Crystal, Symmetry, System, Functional, Remark, Result, measured
SnCdO2, P4mm, -, PET-OMat-S+D3(BJ) (machine-learned potential), -, volume 16.6 Å³ per atom, -
BaSi (barium monosilicide), Cmcm, at 1.5 GPa, DFT-PBE, -, D(E) averaged from about 0.2 eV below to about 0.2 eV above EF 0.313 states/eV per atom, -
Al2Ga2CdMgO8, Imm2, +1% axial strain in the [100] direction, DFT-PBEsol, -, theoretical direct band gap 2.751 eV, -
pyrite-type PtSb2, Pa-3, -, DFT-PBEsol, -, D(E) averaged from about 0.4 eV below to about 0.4 eV above EF 0.173 states/eV per atom; Voigt–Reuss–Hill shear modulus 62.31 GPa; VRH Young's modulus 159.7 GPa; elastic stiffness constant C11 237.7 GPa; elastic stiffness constant C12 63.68 GPa; elastic stiffness constant C44 49.71 GPa, "C11 260 GPa (pyrite, single crystal, 298 K, ultrasonic pulse-echo), C12 68 GPa (pyrite, single crystal, 298 K, ultrasonic pulse-echo), C44 59 GPa (pyrite, single crystal, 298 K, ultrasonic pulse-echo)"
AlMn6BSb, P-6, -, DFT-PBEsol, -, theoretical VBM–CBM gap 0.00 eV, -
FeSrCO2, P4/mmm, -4.5% axial strain in the [001] direction, PW91+U, -, volume 12.1 Å³ per atom, -
δ-tungsten mononitride, P-6m2, +2% (0001) biaxial strain, CHGNet 0.3.0 (machine-learned potential), without LO-TO splitting, highest phonon wavenumber at q = 0 (without LO–TO splitting) 342 cm-1, -
CdMnTe2, P3m1, -, PET-OMat-S (machine-learned potential), not the ground state; without LO-TO splitting, highest phonon wavenumber at q = 0 (without LO–TO splitting) 176 cm-1, -
InGaSTe, Fmmm, at 4 GPa, DFT (r2SCAN), "doubtful: the k-mesh, or the interpolation on it, may be too coarse", maximum first-shell bond length around gallium 3.772 Å; ΔV/V -12.54 %, -
Sn2S3Se, P3m1, -1.2% (0001) biaxial strain, PBE+D3(BJ), -, CBM effective mass 0.33 m₀, -
Ni5PdFeMn, Amm2, -1.2% axial strain in the [010] direction, DFT-PBE, -, maximum first-shell bond length around iron 2.652 Å; average transverse strain 0.446 %, -
NbTaTi2Si4, Pmm2, -, DFT-PBEsol, -, volume 14.8 Å³ per atom, -
Ga2TeSe, P-6m2, at 8 GPa, DFT (LDA), -, volume 22.7 Å³ per atom, -
MgSiO3 (magnesium metasilicate), C2/m, "+2% equibiaxial strain in (001), other strain components zero", DFT-PBEsol, -, strain energy 7.453 meV/atom; mean biaxial stress (tension positive) 6.542 GPa, -
VTi2WSi4, Pmm2, -, SevenNet-l3i5 (machine-learned potential), doubtful: it relaxed to a cell whose proportions differ from the given one's by over 8%, minimum optical phonon frequency ω_min at the Γ point (imaginary modes negative) 113.4 cm-1, -
OsZrBa2O6, Fm-3m, at 1.5 GPa, DFT-PBEsol, -, net spin moment 0.20 μ_B/atom, -